Simulation summary

Compound	Symmetry	Case	Theory	Density of states within about 0.4 eV of the Fermi level [states/eV per atom]
triclinic BaIrO₅	P1̄	Ru substituting for Ir, 1 out of 4	LDA	0.492